Calculated properties

| formula | space group | system | theory | γ$_{surf}$ [J/m2] |
|---|---|---|---|---|
| orthorhombic CdTe (cadmium(II) telluride) | Pnma | (021) surface plane | r2SCAN+rVV10 | 0.3 |
| tetragonal Mn2 Mo2 Ru4 Sb1 Ti1 Zn2(102) slab | I4/mmm | - | r2SCAN | 2.1 |